(11-1)-oriented CuMg2IrO6 surface (P1, triclinic); DFT-r2SCAN (remark: may be polar); specific surface energy 1.17 J/m²
(310)-oriented Zr3GeSi surface (Cmmm, orthorhombic); DFT-r2SCAN; specific surface energy 2.15 J/m²